First-principles data

Mg₇ZnO₈ in P4/mmm, neutral magnesium vacancy (site 4 of 4), pure-element reservoirs, 32-atom supercell by SCAN (remark: doubtful: it includes the strain energy of another functional's geometry) → formation enthalpy 8.32 eV
In₃Al₃N₄As₂ in Cm, neutral indium vacancy (site 1 of 3), pure-element reservoirs, 36-atom supercell by HSE06 (remark: doubtful: it includes the strain energy of another functional's geometry) → formation enthalpy -0.16 eV
Ti2NbRh3 in P4/mmm, (110) surface, 8.2 Å film by HSE06 → D(E) averaged from about 0.2 eV below to about 0.2 eV above E_F 0.597 states/eV per atom
WMo₂ReSe₈ in Pm, sheet, thickness 1 layer by rVV10 → formation energy -0.31 eV atom⁻¹
MgHfO₃ in R3̄, neutral hafnium vacancy, 40-atom supercell by r²SCAN+D3(BJ) → calculated widest band gap in the vicinity of the Fermi level 4.185 eV, calculated gap between the highest occupied and lowest unoccupied levels 0.000 eV
YNbSi in P4/nmm, (001) facet, 15.4 Å thick layer by LDA → D(E) averaged from about 0.2 eV below to about 0.2 eV above E_F 0.855 states/eV per atom
La2ZnCrO6 in R-3, neutral La vacancy, 40-atom cell, from the pure elements by r²SCAN (remark: doubtful) → formation enthalpy 9.62 eV
andalusite (Al₂SiO₅), silver on the aluminum site (6-fold site), 1 of 8 replaced by r²SCAN → calculated widest band gap in the vicinity of the Fermi level 3.501 eV, calculated gap between the highest occupied and lowest unoccupied levels 0.977 eV [measured: undoped Al2SiO5 (andalusite, Pnnm): band gap = 9.2 eV (300 K, normal-incidence specular reflectance)]
Mg₂GeSi₂O₈ in C2/m by rigid-ion Morse (force field) (remark: without LO-TO splitting) → highest-frequency Γ mode without LO–TO splitting 945 1/cm
BaZrO₃ in I4/mcm by DD-r²SCANH → calculated band-gap energy 5.46 eV [measured: BaZrO3 (cubic perovskite, Pm-3m): band gap = 5.33 eV]
MnZnF₄ in P2₁/c by MACE-MPA-0 (machine-learned potential) (remark: not the ground state) → Voigt–Reuss–Hill shear modulus 31.42 GPa, polycrystalline Young's modulus (Hill) 84.34 GPa, VRH Poisson's ratio 0.342, v_L (polycrystal) 5.642 km s⁻¹, isotropic aggregate V_S 2.763 km s⁻¹, Debye temperature Θ_D from the average sound velocity 390.9 K
Sr₃Hf₃HO₈ in I4/mcm, pair arrangement: intermediate by BEEF-vdW (remark: doubtful) → net spin magnetic moment per cell 0.182 μ_B, max. atomic spin moment m_s 0.022 μ_B
Sc₃Ag₃Te₂Se₄ in C2/m by r²SCAN → mean nearest-neighbour (NN) distance of tellurium for a coordination number of 6 2.954 angstrom, mean nearest-neighbour (NN) distance of selenium for a coordination number of 6 2.826 angstrom
ZrTe₃ in P2₁/m by HISS → D(E) averaged from about 0.4 eV below to about 0.4 eV above E_F 0.190 states/eV per atom
KTaO₃ in R3̄, neutral lithium interstitial defect, pure-element reservoirs, 40-atom supercell by PBEsol → formation enthalpy 0.55 eV
CdS in R3m, (112̄0) facet, 6.2 Å thick layer by HSE06 → ionization potential 6.55 eV [measured: CdS (phase not stated): ionisation energy = 7.26 eV (photothreshold)]
In₅Ga₃Te₄Se₄ in Cm, sheet, 2L by LDA (remark: doubtful) → conduction band minimum below the vacuum level 4.50 eV
rock-salt ZrN in Fm-3m, (001) surface, 6.8 Å film by r²SCAN → D(E) averaged from about 0.2 eV below to about 0.2 eV above E_F 0.318 states/eV per atom
Cs₂TlMnCl₆ in Fm3̄m by HSE06 → D(E) averaged from about 0.2 eV below to about 0.2 eV above E_F 0.152 states/eV per atom, DOS spin polarization near E_F 100 %, max. atomic spin moment m_s 4.160 μ_B
ThSe₂Cl₂ in C2/m, sheet, thickness 1 layer by r²SCAN+D3(BJ) → conduction band minimum below the vacuum level 3.95 eV
ScIBr in P21/m by HSE06+D3(BJ) → D(E) averaged from about 0.2 eV below to about 0.2 eV above E_F 0.484 states/eV per atom
Sr₂Ag₂In in C2/c, (100) facet, 10.3 Å thick layer by PBEsol → E_surf 0.62 J m⁻²
Pt₉AlSn₂ in P4/mmm by r²SCAN → lattice parameter along the a axis 3.981 angstrom, lattice parameter c 11.94 angstrom
SrAuP in P6̄m2, barium on the strontium site (site 1 of 2), 1 of 12 replaced by r²SCAN-L → D(E) averaged from about 0.4 eV below to about 0.4 eV above E_F 0.173 states/eV per atom
MgCd₃Se₄ in P3m1, neutral cadmium vacancy (site 3 of 3), 32-atom supercell by LAK → calculated widest band gap in the vicinity of the Fermi level 1.836 eV, calculated gap between the highest occupied and lowest unoccupied levels 0.000 eV
MgSnO₂ in Fmm2 by AK13 → calculated widest band gap in the vicinity of the Fermi level 3.945 eV, calculated gap between the highest occupied and lowest unoccupied levels 3.945 eV
Ag3Ga2, (0001) film, about 11 Å thick, with In for the outermost Ga by HSE06 → calculated band-gap energy 0.00 eV
Ba7GaBi2O2 in I4/mmm, (100) surface, 7.9 Å film by r²SCAN → D(E) averaged from about 0.2 eV below to about 0.2 eV above E_F 0.734 states/eV per atom
LaPtGe3 in I4mm, (100) surface, 9.0 Å film by WC (remark: doubtful) → D(E) averaged from about 0.2 eV below to about 0.2 eV above E_F 0.295 states/eV per atom
WZnAl₂ in I4̄m2, (100) facet, 9.2 Å thick layer by LDA (remark: doubtful: it includes the strain energy of another functional's geometry) → E_surf 2.51 J m⁻²
monoclinic ZnP₂, beryllium on the phosphorus site (site 1 of 4), 1 of 32 replaced by r²SCAN (remark: doubtful) → substitution energy E_sub 1.70 eV
BaBr₂F₈ in I4̄, neutral fluorine vacancy (site 3 of 4), 44-atom supercell by HSE06 (remark: doubtful) → calculated widest band gap in the vicinity of the Fermi level 2.760 eV